First-principles data

ScGa2AlN4 (Cmmm) by rev-vdW-DF2 -> computed bandgap energy 0.20 eV
RuNiAl₂ (P4/mmm, tetragonal) by DFT (PBEsol) -> heat of formation -0.70 eV atom⁻¹
HfTaNb2C4 (P4/mmm) by MACE-MPA-0 (machine-learned potential) -> minimum optical phonon frequency ω_min at the Γ point (imaginary modes negative) 126.5 cm^-1
InAlO₃ (R3m, rhombohedral), +2.4% biaxial strain in the (0001) plane by DFT (PBEsol) -> computed bandgap energy 1.92 eV